Calculated properties

A substitutional magnesium impurity at the indium site (site 2 of 2) in In2GaN3 [P3m1] (x_Mg = 25%) was studied in DFT-r2SCAN, where its a equals 3.370 Å, its unit cell dimension c equals 8.419 Å, its average distance from the impurity site to the 4 nearest atoms equals 2.099 Å and its change in average atomic volume equals -2.672 %.